Crystal & Space group & Case & Theory & Remark & Anharmonic fundamental frequency in the independent-mode approximation [1/cm] & Anharmonic first-overtone frequency [1/cm] & Anharmonically corrected fundamental band position after H-to-D exchange [1/cm] & Anharmonicity-corrected H/D isotopic wavenumber ratio & Relative anharmonic shift from the harmonic wavenumber [%] \\
\hline
wurtzite AlN & P6$_3$mc & interstitial H atom complexed with an Al vacancy (H$_\text{i}$–V$_\text{Al}$), charge -1, C1 but nearly Cs symmetry, local vibrational mode: the highest of 3, mainly a stretch of N-H & r2SCAN meta-GGA & - & 3103 & 6032 & 2299 & 1.350 & -5.2 \\
ZB InP & - & interstitial H atom complexed with a P vacancy (H$_\text{i}$–V$_\text{P}$), charge +2, C3v symmetry, local vibrational mode: the highest of 2, mainly a stretch of In-H & r2SCAN meta-GGA & the neighbours' giving way would lower it by roughly 2% & 1265 & 2439 & 917 & 1.380 & -6.6 \\
diamond (C) & - & interstitial H atom complexed with a C interstitial (H$_\text{i}$–C$_\text{i}$), charge 0, Cs symmetry, local vibrational mode: the highest of 7, mainly a stretch of C-H & r2SCAN meta-GGA & - & 3691 & 7279 & 2714 & 1.360 & -2.7 \\